DFT results

We ran r2SCAN+rVV10 on niobium nitride (10$\bar{1}$0) [P$\bar{6}$m2] on a chromium aluminum carbide (0001) [P6$_3$/mmc] substrate and found that its work of separation W$_{sep}$ is 4.18 J/m2, its minimum distance across the interface d$_{min}$ is 1.89 Å and its Φ(NbN) − Φ(Cr$_2$AlC) is 0.937 eV. We ran r2SCAN+rVV10 with HSE06 band edges on a copper(110) [Fm$\bar{3}$m] contact on iron monosilicide (110) [P2$_1$3] (remark: this method failed a lab check: a barrier's change between two metals on one substrate) and found that its n-type barrier height is 0.795 eV and its p-type barrier height is 0.660 eV. When Pnma Ca2Ge(001) on F-43m AgI(111)B, fit 2 is calculated with r2SCAN+rVV10 with HSE06 band edges, the valence band offset ΔE$_v$ (positive if lower in AgI) is 1.05 eV and the conduction band offset ΔE$_c$ (positive if lower in AgI) is -0.532 eV. We ran r2SCAN+rVV10 with HSE06 band edges on a film of barium magnesium tungstate (100) [Fm$\bar{3}$m] on AlGaAs$_2$(001) [P$\bar{4}$m2] [zincblende (100)], lattice match 3 and found that its valence band offset ΔE$_v$ (positive if lower in AlGaAs$_2$) is -2.91 eV and its conduction band offset ΔE$_c$ (positive if lower in AlGaAs$_2$) is -0.375 eV.